| Crystal | Method | Remark | Result |
|---|---|---|---|
| As on W's site in free-standing monolayer 2H-WS2 | rev-vdW-DF2 | a lower bound, as the guest's own compounds aren't counted; not checked against measurements | formation energy when neutral (W-rich, with As from solid As) 5.38 eV; formation energy when neutral (S-rich, with As from solid As) 2.89 eV |
| tantalum adatom on a free-standing trigonal-prismatic (2H) MoS2 monolayer | DFT-HSE06 | the same atoms are lower as another defect; not checked against measurements | formation energy when neutral (from bcc Ta) 4.95 eV |
| Nb on W's site beside P on Se's site in free-standing monolayer 2H-WSe2 | DFT-HSE06 | depends on the cell's size; not checked against measurements | formation energy when neutral (from bcc Nb, black P, bcc W and solid Se) 0.74 eV |
| Os-for-Pd substitution in suspended single-layer penta-PdSe2 | r2SCAN+rVV10 | not checked against measurements | formation energy when neutral (from hcp Os and fcc Pd) 2.81 eV |
| W_Se in free-standing monolayer 2H-MoSe2 | rev-vdW-DF2 | a lower bound, as the guest's own compounds aren't counted; not checked against measurements | formation energy when neutral (Mo-rich, with W from bcc W) 4.94 eV; formation energy when neutral (Se-rich, with W from bcc W) 5.86 eV |